Formula  Case  Theory  Reactant Re-C distance to the leaving group [Å]  Summed Wiberg-Mayer bond order to the departing ligand  Relaxed force constant (1/compliance constant) of the scissile bond [N/m]  net Bader charge on the leaving group in the reactant [e]  Electronic dissociation energy with fragments kept at their geometries in the reactant [kJ/mol]
gas-phase reaction ReCp(CO)2(py) → ReCp(CO)(py) + CO  py: pyridine  PBE0-D3(BJ)  1.885  1.28  410  -0.42  352